Computed values

NdH2O2Cl (P21/m) by PBEsol+U+SOC => largest local spin magnetic moment μ_spin 2.806 μ_B, largest absolute orbital contribution to an atom's magnetic moment 1.516 μ_B